Simulation summary

* a shorted capacitor of wurtzite GaN (0001) between O-ended RuO2(101) electrodes, 8 cation planes thick, rutile RuO2 strained to fit the film, single domain: LDA on r²SCAN+rVV10 geometries (remark: the same calculation in r2SCAN+rVV10 missed its lab check; the electrode is strained by up to 5.2%; an electrode reconstructed; an interface reacted; includes any change in the interface's bonding) change in the interfacial barrier E$_C$ − E$_F$ on ferroelectric switching (P away from minus toward the electrode) 0.72 eV
* short-circuited HfN(111)/Hf$_{0.5}$Zr$_{0.5}$O$_2$(001)/HfN(111) capacitor with a polar Pca2_1 film and Hf-terminated electrodes, ordered alloy, 8 cation layers thick, HfN (NaCl structure) strained to the film's in-plane lattice, single-domain state, abrupt interfaces, polarization zero at cubic fluorite: PBEsol on r²SCAN+rVV10 geometries (remark: the same calculation in r2SCAN+rVV10 missed its lab check; the electrode is strained by up to 5.3%; includes any change in the interface's bonding) change in the interfacial barrier E$_C$ − E$_F$ on ferroelectric switching (P away from minus toward the electrode) 0.29 eV
* ferroelectric Pca2_1 Hf$_{0.5}$Zr$_{0.5}$O$_2$(111) film sandwiched between Ru(0001) electrodes under short-circuit conditions, 6 cation planes thick, ordered alloy, hcp Ru strained to fit the film, abrupt single-domain model, polarization counted from cubic fluorite, with Nb in place of all the outermost cations and 1/2 O added for each outermost cation at its top interface, at the top electrode: r²SCAN+rVV10 (remark: this method missed its lab check; includes any change in the interface's bonding) change in the interfacial barrier E$_C$ − E$_F$ on ferroelectric switching (P away from minus toward the electrode) -0.41 eV, Δφ$_{Bn}$ on switching P from pointing toward the electrode to pointing away from it, scaled to the thick-film limit -0.35 eV, eff. screening length -0.049 Å
* short-circuited thin-film capacitor of (001)-oriented P4mm BaTiO$_3$ contacted by the RuO$_2$ planes of two SrRuO$_3$(001) electrodes, 17 cation planes with BaO outermost, ε$_{biaxial}$ = -3%, SrRuO$_3$ (Pm-3m perovskite) strained to the film's in-plane cell, sharp-interface monodomain model: PBEsol with a finer k-mesh on r²SCAN+rVV10 geometries (remark: the same calculation in r2SCAN+rVV10 missed its lab check; sensitive to the k-mesh; sensitive to spin; carriers spilled into the film in r2SCAN+rVV10, so barriers and fields reflect a pinned band edge, not the interface; includes any change in the interface's bonding) change in the interfacial barrier E$_C$ − E$_F$ on ferroelectric switching (P away from minus toward the electrode) 1.16 eV
* a shorted capacitor of polar (Pca21) Hf0.5Zr0.5O2 (001) between W(110) electrodes, 8 cation planes thick, ordered alloy, bcc W strained to fit the film, abrupt single-domain model, polarization counted from cubic fluorite, with La in place of all the outermost cations and 1/2 O removed for each outermost cation at its top interface, at the top electrode: PBEsol with a finer k-mesh on r²SCAN+rVV10 geometries (remark: the same calculation in r2SCAN+rVV10 missed its lab check; includes any change in the interface's bonding) change in the interfacial barrier E$_C$ − E$_F$ on ferroelectric switching (P away from minus toward the electrode) 0.63 eV
* (0001)-oriented wurtzite GaN between short-circuited carbon-terminated TaC(111) electrodes, film with 8 cation planes, rocksalt TaC coherently strained to it, no domain walls: RPBE on r²SCAN+rVV10 geometries (remark: the same calculation in r2SCAN+rVV10 missed its lab check; an interface reacted; includes any change in the interface's bonding) change in the interfacial barrier E$_C$ − E$_F$ on ferroelectric switching (P away from minus toward the electrode) -0.82 eV
* short-circuited TiN(111)/Hf$_{0.5}$Zr$_{0.5}$O$_2$(001)/TiN(111) capacitor with a polar Pca2_1 film and Ti-terminated electrodes, 8 cation planes thick, ordered alloy, rock-salt TiN strained to fit the film, abrupt single-domain model, polarization counted from cubic fluorite, with 1/2 O removed for each outermost cation at its top interface, at the bottom electrode: PBEsol with a finer k-mesh on r²SCAN+rVV10 geometries (remark: the same calculation in r2SCAN+rVV10 missed its lab check; includes any change in the interface's bonding) change in the interfacial barrier E$_C$ − E$_F$ on ferroelectric switching (P away from minus toward the electrode) 0.27 eV
* Pt(001)/P4mm-PbTiO$_3$(001)/Pt(001) junction in short circuit, 21 cation planes thick, ending in PbO, fcc Pt strained to fit the film, abrupt single-domain model: r²SCAN+rVV10 (remark: this method missed its lab check; includes any change in the interface's bonding) change in the interfacial barrier E$_C$ − E$_F$ on ferroelectric switching (P away from minus toward the electrode) 0.34 eV, Δφ$_{Bn}$ on switching P from pointing toward the electrode to pointing away from it, scaled to the thick-film limit 0.35 eV, eff. screening length 0.017 Å